Calculated properties

compound  method  remark  result
MoO₂(C₂H₄)Br_ads on molybdenum (110)  rev-vdW-DF2  -  shortest bond from adsorbate Mo to surface Mo 2.50 Å; shortest bond from adsorbate Br to surface Mo 2.83 Å; shortest bond from adsorbate C to surface Mo 2.21 Å; shortest bond from adsorbate H to surface Mo 2.04 Å; shortest bond from adsorbate O to surface Mo 2.09 Å; Mo-Br bond length within the adsorbate 2.66 Å
Mo(HBr)NBr* on the Mo/N-terminated β-Mo₂N(001) surface  rev-vdW-DF2  some starts fell apart, so it may be short-lived  shortest bond from adsorbate Mo to surface Mo 2.46 Å; shortest bond from adsorbate Br to surface Mo 2.67 Å; shortest bond from adsorbate N to surface Mo 2.08 Å; longest Mo-Br bond length within the adsorbate 2.64 Å; Br-H bond length within the adsorbate 1.49 Å; Mo-N bond length within the adsorbate 1.80 Å